Calculated properties

optB88-vdW on rev-vdW-DF2 geometries run on adsorbate-free NiAl(110), ordered monolayer of the sulfonic acid C6H6O3S (R-SO3H → RSO3* + ½ H2, R = phenyl) (remark: this kind of calculation missed its lab check) finished: grafting density that minimizes the energy per molecule (candidates 3.46 and 4.33) = 3.46 molecules/nm²
HSE06 run on zinc-blende GaSb (F-43m), Sb on Ga's site, net spin 1 μB at charge +1 and 0 μB at charge 0 (remark: such values missed their lab check) finished: reorganization energy in charge state +1, from the optimized geometry of charge state 0 = 0.06 eV, SHR in charge state +1, from the geometry of charge state 0 = 5.9, ħΩ (charge +1, +1/0 configuration coordinate) = 10 meV, reorganization energy in charge state 0, from the optimized geometry of charge state +1 = 0.06 eV, SHR in charge state 0, from the geometry of charge state +1 = 5.5, ħΩ (charge 0, +1/0 configuration coordinate) = 10 meV
r2SCAN+rVV10 run on rhombohedral Bi2Te3 (R-3m), Pt on Bi's site (remark: the spin is unsure) finished: no. of unpaired e⁻ (charge +1) = 0.0, no. of unpaired e⁻ (charge 0) = 1, no. of unpaired e⁻ (charge -1) = 0.0, local magnetic moment on the Pt atom in charge state 0, within its PAW sphere = 0.28 Bohr magnetons
optB88-vdW//rev-vdW-DF2 run on elementary step CH3CH(CH3)OH* → CH3CH(CH2)OH* + H* on the Ru(0001) surface precovered by 3.1 Me-amd nm⁻², 1.59 nm² cell, Me-amd: N,N'-dimethylacetamidinate (remark: the same calculation in rev-vdW-DF2 missed its lab check on clean surfaces' barriers; the barrier may be too high, as the path starts above the reactants' lowest state; it binds differently on the clean surface; the clean surface's cell may differ in width) finished: transition-state energy relative to that on the clean surface, both referenced to the gas phase = 1.07 eV
r2SCAN+rVV10 run on HCl-dosed-and-adsorbed Ge(100)(2×1)-H (one H atop each dimer atom, 3.1 HCl taken up per nm²), surface unit cell of 1.28 nm² (remark: a rebuilt layer, which a real surface needn't reach) finished: ⟨q_Bader⟩ before modification, lifted surface Ge bonded to 2 added Cl = 0.31 e, mean q_Bader(Ge) after modification, lifted surface Ge bonded to 2 added Cl atoms = 1.28 e, Ge–Ge distance prior to modification, averaged over the intact back bonds of a lifted surface Ge that ends up bound to 2 added Cl = 2.495 angstrom, average length of the intact Ge–Ge back bonds after surface modification, for a lifted surface Ge bonded to 2 added Cl = 2.433 angstrom
TASK run on phosphorus on the silicon site near the HfO2/silicon(001) interface, interface 1 (HfO2 on the upper Si(001) face), 0.4 Å into the Si (remark: one site in one model; includes a wider rearrangement of the stack; the same calculation in HSE06 missed its lab check) finished: E(+1/-1) − EV, with EV of Si = 0.59 eV
r²SCAN run on Ga vacancy near the interface between HfO2 and GaN(0001), 0.9 Å deep in GaN from interface 1, the Ga-polar (0001) face of GaN in contact with HfO2, coordinated by 3 N and 1 O (remark: one site in one model; the defect moves or rebonds away from this site; includes a wider rearrangement of the stack; not converged with the cell's size; the same calculation in HSE06 missed its lab check) finished: energy of the +4/+3 transition level relative to the valence-band edge of GaN = 0.20 eV, energy of the +3/+2 transition level relative to the valence-band edge of GaN = 1.33 eV, energy of the +2/+1 transition level relative to the valence-band edge of GaN = 1.34 eV, energy of the +1/-2 transition level relative to the valence-band edge of GaN = 1.22 eV
transition-state theory with Eckart tunneling on CCSD(T)//ωB97X-D3(BJ) run on the gas-phase ligand exchange TaHI4 + SiH4 → TaH2I3 + SiH3I (remark: not checked against measurements; its basis overbinds saddles with such heavy atoms, so the barrier is probably too low) finished: log10(k∞/cm³ molecule⁻¹ s⁻¹) at 100 °C = -24.8, log10(k∞/cm³ molecule⁻¹ s⁻¹) at 200 °C = -22.4, log10(k∞/cm³ molecule⁻¹ s⁻¹) at 300 °C = -20.8, log10(k∞/cm³ molecule⁻¹ s⁻¹) at 400 °C = -19.7
PBEsol on rescaled r2SCAN geometries run on hexagonal TiB2 (P6/mmm), interstitial fluorine (F(i)), energetically preferred site, F with 1 B and 3 Ti neighbors, HF as the F source, H2 released (remark: not checked against measurements) finished: energy of solution ΔE_sol (ZPE not included) = 6.63 eV, E_sol incl. r2SCAN ZPE = 6.61 eV
rev-vdW-DF2 run on β-Si3N4(0001) with 6.0 NH2/nm² and 6.0 NH/nm², band of the wag of NH2 bonded to Hf and Si (mixed with the skeletal bend at Si bonded to four N; the lower in wavenumber of 2 such; one mode per cell) at the reacting site after the step N-HfCl(NH2)2* + NH3 → N-Hf(NH2)3* + HCl (earlier: HfCl4 binds at N-H and loses Cl as HCl, then NH3 replaces the grafted group's Cl with NH2, releasing HCl (twice)), 1.5 nm² supercell (remark: such values missed their lab check in r2SCAN+rVV10; the product may have lower forms; less sure, as it couples to atoms that were held) finished: harmonic frequency = 754 cm^-1
rev-vdW-DF2 run on bare Ta(110), ordered monolayer of the carboxylic acid C5H10O2 (R-COOH → RCOO* + ½ H2, R = butyl), 3.72 molecules per nm², 2 per cell (remark: not checked against measurements; a carboxylate has bent over, and binds through its carbon too) finished: reaction energy per molecule relative to the uncoated surface and gas-phase molecules (negative = favorable) = -3.73 eV, ΔE_rxn per unit area (vs uncoated surface + gas, negative if exothermic) = -13.9 eV/nm²
r2SCAN+rVV10 on rev-vdW-DF2 geometries run on bare Pt(111), ordered monolayer of the phosphonic acid C18H39O3P (R-PO(OH)2 → RPO3* + H2, R = octadecyl), 5 molecules per nm², 1 per cell (remark: this kind of calculation missed its lab check; such changes were mostly too negative) finished: change in work function after coating (Δφ) = -1.65 eV
HSE06 on r2SCAN geometries run on indium gallium oxide (amorphous, 1 In per 5 Ga), O atom (bonded to 1 In and 2 Ga; 3.57 Å from the defect) at interstitial H (charge +1; as a hydroxyl; nearest metals Ga at 2.5 Å, Ga at 2.6 Å, In at 2.7 Å, Ga at 3.2 Å and Ga at 3.4 Å) (remark: such values missed their lab check; a learned potential made the glass; includes a lasting rearrangement of the glass) finished: oxygen-17 quadrupolar coupling C_Q = 3.57 MHz
r2SCAN+rVV10 run on individual Nb atom on the (110) surface of Cu (remark: this method missed its lab check on metal adatoms; the adatom is metastable, as it's lower once it enters or rearranges the surface; functionals disagree on its spin) finished: energy change on adsorbing an isolated atom on the surface (negative if bound) = -4.273 eV
RPBE//rev-vdW-DF2 run on SiCl3OCH(CH3)2* → CH3CH(CH3)O* + SiCl3* on Si/Ti-terminated Ti5Si3(0001) (remark: not checked against measurements; the program warned about an electronic state) finished: reaction energy with each species adsorbed separately = -1.67 eV
r2SCAN+rVV10 run on α-cristobalite SiO2(101) with 2.4 OSiMe3 and 2.4 OH per nm², band of the O-H stretch of weakly hydrogen-bonded OH bonded to Si (one mode per cell) at the reacting site after the step O-H* + HfCl4 → O-HfCl3* + HCl, 1.6 nm² cell (remark: one of several forms of this termination; the product may have lower forms) finished: mean length of the bonds involved in the stretch = 0.962 angstrom, longitudinal interatomic force constant (Cartesian IFC) of the bond = 49.6 eV/Å², H···Cl H-bond distance = 2.80 angstrom
r²SCAN run on tetragonal Ru2Al3 (I4/mmm), tungsten diffusion via vacancies, Ru-site species + V_Ru pair, chemical-potential range cut off by elemental precipitation or spontaneous vacancies, stability against other compounds not imposed (remark: this method missed its lab check; an upper bound; diffusion in real samples may be far faster) finished: activation energy of diffusion with equilibrium vacancies, Ru-rich = 5.68 eV, activation energy of diffusion with equilibrium vacancies, Al-rich = 3.76 eV
BEEF-vdW on rev-vdW-DF2 geometries run on bare tetragonal SrTiO3(001), TiO2-ended, ordered monolayer of the alcohol C10H5F17O (R-OH → RO* + H*, R = 1H,1H,2H,2H-perfluorodecyl, H* on a surface anion) (remark: this kind of calculation missed its lab check) finished: coverage Γ of lowest E per molecule (tested at 1.65, 2.2 and 3.3) = 1.65 molecules/nm²
r²SCAN run on amorphous form of Ga2O3, O atom (bonded to 4 Ga; 2.42 Å from the defect) at interstitial H (charge -1; as a hydroxyl; nearest metals Ga at 2.3 Å, Ga at 2.5 Å, Ga at 2.7 Å, Ga at 2.8 Å and Ga at 3.0 Å) (remark: not checked against measurements; a learned potential made the glass; metals trap two of the electrons; includes a lasting rearrangement of the glass; without the cell's charged background, about 0.2 eV higher per unit of positive charge; with the core hole its sign may differ) finished: O 1s BE shift (initial state only) vs. mean O BE of the defect-free film = -0.37 eV, initial-state O 1s core-level binding energy shift relative to the same atom in the defect-free structure = -0.01 eV
rev-vdW-DF2 run on clean W(110), band of the Mo-O stretch of O bonded to Mo and two W (mixed with the symmetric W-O stretch of O bonded to Mo and two W; one mode per cell) at the reacting site after the step MoO2Cl2 → MoO2Cl* + Cl*, 1.1 nm² supercell (remark: the product may have lower forms) finished: mean length of the bonds involved in the stretch = 1.961 angstrom
DD-r2SCAN run on zincblende GaP (F-43m), phosphorus monovacancy (V(P)), spin magnetic moments of 0 and 1 μB in charge states +3 and +2, respectively (remark: one charge is never the lowest (negative U); such barriers missed their lab check, and real ones can be far lower) finished: classical barrier for hole capture at charge state +2 (configuration-coordinate diagram) = 0.02 eV, Marcus-theory energy barrier to hole capture, initial charge +2 = 0.02 eV
DD-PBE0 on HSE06 geometries run on HfO2 (Pca21), Ti on Hf's site next to interstitial O, charge -1, spin 1/2, about C1 symmetry, nucleus: Hf with 8 O at 2.08 to 2.46 Å, 2.09 Å from the atom with the most spin (remark: this charge is never the stable one; the electron may be partly the host's own) finished: integrated spin magnetization in the atom's Voronoi volume = -0.012 electrons
r²SCAN run on a-In–Ga–Zn–O with cation ratio In:Ga:Zn = 10:1:1, O atom (bonded to 3 In and 1 Ga; 2.72 Å from the defect) at an O vacancy holding one H (charge +1; as H on metal; the missing O was bonded to 3 In and 1 Ga; nearest metals Ga at 1.8 Å, In at 2.2 Å, In at 2.5 Å, In at 2.8 Å and In at 3.6 Å) (remark: such values missed their lab check; a learned potential made the glass; the structure isn't a minimum in HSE06) finished: oxygen-17 quadrupolar coupling C_Q = -2.59 MHz, EFG asymmetry parameter η = 0.19
RPBE//r2SCAN+rVV10 run on Ni(111) with an adatom, reaction Ni* + HCOOH(g) → Ni(HCOO)* + 0.5 H2(g) at the added Ni atom (originally bonded to 3 Ni), 1.30 nm² cell (remark: not checked against measurements) finished: energy change on ligand uptake = -0.67 eV